DFT results

According to PBE+U, Ag2NiSiO4 (Pc) has a volume of 13.3 Å³ per atom.
According to r²SCAN, V₂CuAl (P3m1) has a volume of 13.4 Å³ per atom.
At the GW (G0W0@PBE) level, ZrGeO4 (I41/a) shows a theoretical smallest direct gap of 5.920 eV.
At the DFT-LDA level, Ge5S3Te2 (I4/mmm) shows a density of 5.517 g/cm³, a mean distance to the nearest neighbour of 2.634 Å, a lattice constant a of 3.943 Å, a lattice constant c of 27.67 Å and a mean distance from the Ge site to its 6 nearest neighbours of 2.785 Å.
According to MACE-MPA-0 (machine-learned potential), PbTi₂SnO₆ (P4/mmm) (remark: without LO-TO splitting) has a highest zone-center phonon frequency of 645 cm⁻¹.
At the GGA-PBEsol level, Sn₆SSe₂Te₃ (C2/m) (under biaxial strain of -1% in the (001) plane) shows a volume of 27.9 Å³ per atom.
According to GGA-PBEsol, ordered KHgP₀.₅Sb₀.₅ (P-6m2) has a volume of 30.8 Å³ per atom.
According to PET-OMAD-S (machine-learned potential), ZrTaWSi6 (P2) has a formation energy of -0.52 eV per atom.
At the GGA-PBE level, WNb6 (Fmmm) shows a density of states within about 0.2 eV of the Fermi level of 1.157 states/eV per atom.
According to GGA-PBEsol, pentaniobium trisilicide (Nb₅Si₃) (I4/mcm) (under biaxial strain of +2% in the (001) plane) has a lattice constant a of 6.676 Å, a lattice constant c of 11.64 Å, a density of 7.027 g/cm³, a mean distance to the nearest neighbour of 2.581 Å, a shortest distance from Nb to its first shell of neighbours of 2.596 Å and a longest distance from Nb to its first shell of neighbours of 3.231 Å. In the lab, unstrained Nb5Si3 (α, Cr5B3 type, I4/mcm) shows a density of 7.11 g/cm³. In the lab, unstrained Nb5Si3 (β, tetragonal, I4/mcm) shows a = 10.01, c = 5.07 Å.
According to GGA-PBEsol, Nb2ZrN3 (P2/m) (on the lattice of Hf2ZrN3) has a density of states within about 0.4 eV of the Fermi level of 0.445 states/eV per atom.
According to r²SCAN, SrAl2SnO6 (I-42m) has a formation energy of -2.68 eV per atom.